Computed values

compound & symmetry & theory & bulk modulus B0 [GPa] & lab value \\
\hline
InGaAsBi & R3m & PET-OMat-S (machine-learned potential) & 41 & - \\
Al5Zn2 & C2/m & SevenNet-0 (machine-learned potential) & 68 & - \\
Ga4SSeTe2 & P3m1 & MACE-MPA-0+D3(BJ) (machine-learned potential) & 33 & - \\
AlInNi2Zr & Cmmm & MACE-MPA-0 (machine-learned potential) & 109 & - \\
ordered CuI0.75Br0.25 & P-43m & PET-MAD-S 1.6 (machine-learned potential) & 47 & - \\
Ge2O12Si3Zr & P1 & GGA-PBEsol & 24 & - \\
HfNScZr2 & Cmc21 & PET-OMat-S (machine-learned potential) & 103 & - \\
Nb4O15Ta2 & Cm & MACE-MPA-0 (machine-learned potential) & 98 & - \\
Al4MgO8Zn & F-43m & GGA-PBE & 186 & - \\
InN3ScY & P3m1 & r²SCAN & 186 & - \\
Co3IrMn4Si4 & Pm & PET-OMat-S (machine-learned potential) & 158 & - \\
PtS4Se2Sn2 & C2/m & SevenNet-l3i5+D3(BJ) (machine-learned potential) & 38 & - \\
ordered AgMg1.5Zn0.5 & P63/mmc & GGA-PBEsol & 53 & - \\
Ba2TiRuO6 & P4/mmm & r²SCAN & 184 & - \\
Al3InS8Sr2 & Pm & PET-OMat-S+D3(BJ) (machine-learned potential) & 40 & - \\
SSb2Te2 & R3m & SevenNet-0+D3(BJ) (machine-learned potential) & 34 & - \\
CaCl8Mg3 & C2/m & PET-MAD-S 1.6+D3(BJ) (machine-learned potential) & 24 & - \\
CoIrNi2Si8 & R-3m & MACE-MPA-0 (machine-learned potential) & 176 & - \\
AlAs2Ga3PSb & Cm & GGA-PBE & 60 & - \\
Fe9MnN3Ti2 & P-3m1 & MACE-MPA-0 (machine-learned potential) & 190 & - \\
wurtzite AlN & P63mc & MACE-MPA-0 (machine-learned potential) & 176 & bulk modulus = 205 GPa \\
ordered ZnSe0.5Te0.5 & P3m1 & PET-MAD-S 1.6 (machine-learned potential) & 53 & - \\
Al3As2Ga2Sb3 & Cm & GGA-PBE & 53 & - \\
GaAlSbAs & Cm & SevenNet-0+D3(BJ) (machine-learned potential) & 57 & - \\